First-principles data

* gas-phase dissociative electron attachment e⁻ + SiHMe(OEt) → SiMe(OEt)⁻ + H: PBE0-D3(BJ)//ωB97X-D3(BJ) (remark: not checked against measurements) thermochemical threshold energy at 0 K 2.13 eV
* amorphous InGaZnO4, O atom (bonded to 3 Ga; 3.84 Å from the defect) at an O vacancy holding one H (charge +1; as H on metal; the missing O was bonded to 2 Ga and 1 Zn; nearest metals Ga at 1.8 Å, Zn at 2.0 Å, Ga at 2.8 Å, Zn at 3.2 Å and In at 3.3 Å): r2SCAN (remark: not checked against measurements; a learned potential made the glass; without the cell's charged background, about 0.2 eV higher per unit of positive charge; with the core hole its sign may differ) initial-state O 1s binding-energy shift (relative to its element's mean in the defect-free film) 0.60 eV, initial-state O 1s binding-energy shift (relative to the same atom without the defect) 0.14 eV
* SiF3I* -> SiF3* + I* on PtSi(011) with Si termination, in the b < a < c setting: r2SCAN+rVV10//rev-vdW-DF2 (remark: the same calculation in rev-vdW-DF2 missed its lab check) activation barrier from the adsorbed reactant 0.32 eV, energy of the transition state relative to the gas-phase reactant -0.08 eV
* gas-phase reaction SnH2(NMe2)2 → SnH2(NMe2) + NMe2: PBE0-D3(BJ) Sn-N distance to the leaving ligand in the reactant 2.020 Å, total Wiberg-Mayer bond order to the leaving ligand 0.82, relaxed force constant of the bond that breaks 269 N/m, Bader charge on the leaving ligand in the reactant -0.54 e, electronic dissociation energy to unrelaxed fragments 265 kJ/mol
* bixbyite In2O3, chlorine substitutional on oxygen, q = +1: r2SCAN (remark: such values missed their lab check, which had only other elements) initial-state In 3d binding-energy shift from the perfect crystal (one atom 2.4 Å from the defect's centre) 0.71 eV, initial-state In 3d binding-energy shift from the perfect crystal (mean over 2 atoms 2.5 Å from the defect's centre) 0.76 eV, initial-state In 3d binding-energy shift from the perfect crystal (one atom 2.6 Å from the defect's centre) 0.77 eV
* wurtzite AlN [P63mc], P on Al's site, charge +1, spin 1/2, about Cs symmetry, nucleus: Al with 4 N at 1.87 to 1.95 Å, 3.13 Å from the atom with the most spin, mean of 2 alike: DD-PBE0 on HSE06 geometries (remark: this charge is never the stable one) quadrupole coupling eQVzz/h of ²⁷Al 7.78 MHz, net spin on the atom (in its Voronoi cell) 0.012 electrons
* Al(N(CH3)2)Cp adsorbed on Al/Ir-terminated IrAl(110): RPBE//rev-vdW-DF2 (remark: the same calculation in rev-vdW-DF2 missed its lab check) formation energy (against Al(s), CH4(g), NH3(g) and H2(g)) 7.01 eV
* amorphous multicomponent oxide with In, Ga and Zn cations in a mole ratio of 1:1:2, O atom (bonded to 2 In, 1 Ga and 1 Zn; 2.68 Å from the defect) at interstitial H (charge +1; as a hydroxyl; nearest metals Ga at 2.3 Å, Zn at 2.4 Å, Zn at 2.5 Å, Zn at 2.6 Å and In at 3.1 Å): HSE06 on r2SCAN geometries (remark: such values missed their lab check; a learned potential made the glass) quadrupole coupling C_Q of ¹⁷O 1.75 MHz
* free-standing (001) slab of tetragonal (P42/nmc) HfO2 with 6 cation layers, Miller indices referred to a 3.6 × 3.6 × 5.2 Å cell, 3 H2O adsorbed per 25 Å² surface cell on each side: r2SCAN+rVV10 (remark: not checked against measurements) energy of the crystal that it was cut from relative to the bulk monoclinic (P21/c) phase 127.8 meV per cation
* SiH2I* → SiHI* + H* on the Si-terminated NiSi2(111) surface: RPBE//rev-vdW-DF2 activation barrier from the adsorbed reactant 0.72 eV
* diamond (C), substitutional aluminum atom, q = +1, 2 unpaired spins: r2SCAN (remark: rough, as its spin state depends on the k-points) distance from Al to C (the nearest C) 1.76 Å, distance from Al to C (the 2nd to 4th nearest C) 1.80 Å
* amorphous In-Ga-O with In:Ga = 3:1, In atom (bonded to 5 O at 2.10 to 2.28 Å), sample 2, generated by quenching, no defect introduced: LAK on r2SCAN geometries (remark: such values missed their lab check, which had only other elements; a learned potential made the glass) quadrupole coupling C_Q of ¹¹⁵In 265 MHz
* CuAu-I ordered In0.5Ga0.5As, arsenic antisite on the indium site, N↑ − N↓ equivalent to 0 μB at q = +2 and 1 μB at q = +1: HSE06 (remark: such values missed their lab check) emission width at 0 K (hole capture at charge +1) 0.13 eV
* a-Ta2O5, reaction Ta-O + H2O → Ta-OH + H-O of one molecule with one Ta-O bond, lowest located in a site search for this bond type: r2SCAN+rVV10 (remark: this method missed its lab check on reaction energies; a learned potential made the glass; the search is unsure in glasses with a metal; the attacked bond doesn't fully break) reaction energy (from the free gas and the empty glass, negative if favourable) -1.36 eV
* isolated Co⁰–Cs⁰ atom pair, collision treated classically, repulsive wall only, lowest state found, as a function of relative translational energy: scalar-relativistic r2SCAN (remark: not checked against measurements) momentum-transfer cross section (at 100 eV) 4.23 Å², momentum-transfer cross section (at 300 eV) 2.74 Å², momentum-transfer cross section (at 1000 eV) 1.54 Å², momentum-transfer cross section (at 3000 eV) 0.814 Å²
* monoclinic ZrO2 [P21/c], vacancy of Zr, net spin 0 μB at charge -2 and 1 μB at charge -3, in a metastable form at charge -3: DD-r2SCAN (remark: one charge is never the lowest (negative U); one vibration describes it poorly; such values missed their lab check) effective phonon energy (charge -2, along the -2/-3 configuration coordinate) 76 meV, effective phonon energy (charge -3, along the -2/-3 configuration coordinate) 36 meV
* the reaction CH2CHCH2* + O* → CH2CHCH* + OH* on Ni(111): r2SCAN+rVV10//rev-vdW-DF2 (remark: the same calculation in rev-vdW-DF2 missed its lab check) activation barrier from the separately adsorbed reactants 1.14 eV
* amorphous In-Ga-Zn oxide (In:Ga:Zn = 3:1:2), O atom (neighbours In at 2.09 Å (which has 5 O), In at 2.16 Å (6 O), In at 2.19 Å (6 O); 3.59 Å from the defect) at an O vacancy (charge +2; the missing O was bonded to 2 In and 1 Ga; nearest metals Ga at 2.4 Å, In at 2.6 Å, Ga at 3.2 Å, In at 3.3 Å and Zn at 3.4 Å), 1 eV broadening, energy scale calibrated to ZnO's measured peak: r2SCAN with a full core hole (remark: not checked against measurements; a learned potential made the glass) peak cross-section of the O K-edge absorption (1st of 2 peaks) 0.97 Mb, peak cross-section of the O K-edge absorption (2nd of 2 peaks) 0.73 Mb
* ullmannite-type PdSbTe, r²SCAN geometry: HSE06 ballistic conductance per area (across the (001) plane) 0.385 ×10¹⁵ S/m², ballistic conductance per area (across the (110) plane) 0.350 ×10¹⁵ S/m², ballistic conductance per area (across the (111) plane) 0.357 ×10¹⁵ S/m²
* intermediate in the aqueous cleavage of the Si-O bond of Si(OH)3-OSi(OH)F2 (a cluster model of SiO2) by water, 3 further explicit waters, in pure water, associative path; at this point: adduct: ωB97M-V/SMD//B3LYP-D4 Si-O Wiberg bond order (bond to the leaving group) 0.51, intrinsic atomic orbital charge on the central Si 1.88 e, intrinsic atomic orbital charge on the leaving O -1.04 e
* Al0.75Sc0.25N (wurtzite), La content 2.08% of cation sites, stress-free, single Al35Sc12LaN48 special quasirandom structure, collective polarization reversal through the hexagonal-BN-like intermediate: HSE06 on r2SCAN+rVV10 geometries (remark: not checked against measurements) switching barrier 140.1 meV per formula unit
* gas-phase ion-pair formation e⁻ + ZrCl3(OEt) → ZrCl3⁻ + OEt⁺ (rearranged) + e⁻: PBE0-D3(BJ)//ωB97X-D3(BJ) (remark: not checked against measurements; a ground state's spin is unsure) thermochemical threshold energy at 0 K 9.94 eV
* adsorbed SiClF3 on the Si-terminated (011) facet of IrSi (axes chosen so that b < a < c): r2SCAN+rVV10//rev-vdW-DF2 (remark: the same calculation in rev-vdW-DF2 missed its lab check) adsorption energy (negative if bound) -0.40 eV, formation energy (against HF(g), SiH4(g), HCl(g) and H2(g)) -5.37 eV
* gas-phase DI process e⁻ + SiH2(NCO) → 2e⁻ + SiH2⁺ + NCO: r2SCAN-D4//ωB97X-D3(BJ) (remark: not checked against measurements) thermochemical threshold energy at 0 K 13.12 eV
* Ba-substituted perovskite SrTiO3 (1 Ba on Sr sites per 4 formula units), (111) film at 0% biaxial strain, space group Pm, pseudocubic axes a ≤ b ≤ c, single domain at 0 K and fixed strain: PBEsol (remark: the same calculation in r2SCAN+rVV10 missed its lab check; for one orientation of the dopants; seems to include a switch that may be irreversible; the cell is polar, so this may be a frozen ferroelectric's response; omits the quantum motion that keeps real SrTiO3 non-polar) permittivity between fields of ±1 MV/cm (normal to the film) 373, polarization induced by 1 MV/cm (normal to the film, in the stiffer sense) 21.55 μC/cm², energy density stored at 1 MV/cm (normal to the film, in the stiffer sense) 4.38 J/cm³
* amorphous SiO2 with 4.1 OH/nm², (2,4-dimethylpentadienyl)(ethylcyclopentadienyl)ruthenium adsorbed on a full inhibitor layer of (dimethylamino)trimethylsilane (bound by SiMe3(NMe2) + H* → SiC3H9* + C2H7N; 2.8 per nm²), less one molecule per cell,, 1.45 nm² slab cell, gas phase at 10 Pa: transition-state theory on HSE06-D3(BJ)//r2SCAN+rVV10 (remark: not checked against measurements; one patch of a glass that a learned potential made; the slab has a lower form; with estimated vibrations) log10 of the equilibrium fractional coverage by the intact molecule, ignoring reactions (250 °C) -7.5
* Ge(100)-(2×1)-H phase with all dimers doubly occupied as H–Ge–Ge–H, band of the rock of CH3 bonded to Si (mixed with the antisymmetric Si-C stretch of CH3 bonded to Si; the 3rd highest in wavenumber of 3 such; 3 modes per cell) at the reacting site after the step Ge-H* + SiMe3(NMe2) → Ge-SiMe3* + HNMe2, cell covering 1.3 square nanometres: PBEsol (remark: the product may have lower forms) harmonic wavenumber (intensity-weighted mean) 670 cm-1
* Si-Si bond cleavage by aqueous HF in the Si(GeH3)(SiH3)(OH)-SiH3 cluster model of SiGe, extra explicit waters: 3, etchant: 1 M, mechanism: associative: LC-ωPBE-D3(BJ)/SMD//B3LYP-D4 (remark: this method missed its lab check) Gibbs energy of the reactant complex relative to the separated reactants (25 °C) 19.0 kJ/mol, Gibbs energy of the first transition state relative to the separated reactants (Si-F forms and 2 H transfers, 25 °C) 60.6 kJ/mol, Gibbs energy of the intermediate relative to the separated reactants (adduct, 25 °C) 58.1 kJ/mol, Gibbs energy of the second transition state relative to the separated reactants (Si-Si breaks and 2 H transfers, 25 °C) 107.8 kJ/mol, Gibbs energy of the product complex relative to the separated reactants (25 °C) -72.9 kJ/mol
* a single Mo adatom on Pd(100): r2SCAN+rVV10 (remark: this method missed its lab check on metal adatoms; the adatom is metastable, as it's lower once it enters or rearranges the surface; functionals disagree on its spin; the slab's magnetism may be an artefact) adsorption energy from the free atom (negative if bound) -4.578 eV
* amorphous Ga-Zn-O with Ga:Zn = 2:1, O atom (bonded to 2 Ga and 1 Zn; 2.97 Å from the defect) at an O vacancy holding one H (charge +1; as H on metal; the missing O was bonded to 2 Ga and 1 Zn; nearest metals Ga at 1.8 Å, Zn at 2.2 Å, Ga at 2.8 Å, Ga at 3.1 Å and Ga at 3.3 Å): LAK on r2SCAN geometries (remark: such values missed their lab check; a learned potential made the glass) quadrupole coupling C_Q of ¹⁷O 3.86 MHz
* elementary step SiHF3* → SiF3* + H* on Si-terminated MoSi2(10-11) (hexagonal phase): harmonic transition-state theory on r2SCAN+rVV10//rev-vdW-DF2 (remark: the same calculation in rev-vdW-DF2 missed its lab check on barriers; the saddle is mainly another motion than the bond's breaking) log10 of the forward rate constant in s⁻¹ (200 °C) 7.4, log10 of the forward rate constant in s⁻¹ (300 °C) 8.1, log10 of the forward rate constant in s⁻¹ (400 °C) 8.6, log10 of the backward rate constant in s⁻¹ (300 °C, per site at unit coverages) 1.3, log10 of the reaction probability per collision from the gas (300 °C) -5.0
* reaction RhCp(CO)2(g) + 5/2 O3(g) → Rh(s) + 3/4 CpH(g) + CO2(g) + 9/4 CO(g) + 5/2 O2(g) + 1/4 H2O(g): r2SCAN+rVV10//rev-vdW-DF2 (remark: this method missed its lab check, putting depositions too far uphill) electronic reaction energy -7.86 eV, reaction free energy with each gas at 1 bar (200 °C) -10.16 eV, reaction free energy with each gas at 1 bar (300 °C) -10.62 eV, reaction free energy with each gas at 1 bar (400 °C) -11.07 eV